Simulation summary

Within r2SCAN, ordered HfGe0.5Si0.5 [Amm2] is found to have a formation enthalpy of -0.76 eV per atom.
Within r2SCAN, Sr3Sn5O12 [Ia-3d] is found to have a formation enthalpy of -2.13 eV per atom.
Cs2PdAg2 [R-3m] was studied in r2SCAN, where its formation enthalpy equals -0.02 eV per atom.
lithium chromium pyrophosphate [C2] was studied in r2SCAN+U, where its formation enthalpy equals -2.53 eV per atom.
La3AlO6 [Cmc21] was studied in HSE06, where its formation enthalpy equals -3.47 eV per atom.
Within r2SCAN, Tc2MnGe [Fm-3m] is found to have a formation enthalpy of -0.21 eV per atom.
Bi3ScO6 [R-3] was studied in r2SCAN, where its formation enthalpy equals -1.87 eV per atom.
Ba2(CN2)Br2 [C2/m] was studied in rev-vdW-DF2, where its formation enthalpy equals -1.52 eV per atom.
Zr3Al2N [P4_132] (without spin polarization) was studied in r2SCAN, where its formation enthalpy equals -0.97 eV per atom.
Within r2SCAN+rVV10, ZnBeGe2N4 [I-4] is found to have a formation enthalpy of -0.57 eV per atom.
In experiments on FeB (Pnma), the formation enthalpy is -17 kcal/mol (298 K). FeB [Cmcm] was studied in r2SCAN, where its formation enthalpy equals -0.27 eV per atom.
When Bi2O3 (monoclinic, P21/c) is measured, the formation enthalpy is -1.19 eV/atom (298 K). epsilon-Bi2O3 [Pccn] was studied in r2SCAN, where its formation enthalpy equals -1.28 eV per atom.
Ba5ScO6 [C2/m] was studied in r2SCAN, where its formation enthalpy equals -2.81 eV per atom.
Within r2SCAN, Mg16InAl12 [I-43m] is found to have a formation enthalpy of 0.00 eV per atom.
Within r2SCAN+U, RbBaMnO4 [Pnma] is found to have a formation enthalpy of -2.24 eV per atom.
InAsSe [Pbam] was studied in HSE06, where its formation enthalpy equals -0.41 eV per atom.